Computed values

LiVF6(010) slab (C2/m), 10.8 Å film by r²SCAN -> electron affinity 7.0 eV
In2TiO3(100) slab (Pnma), 17.9 Å film by r²SCAN -> electron affinity 3.3 eV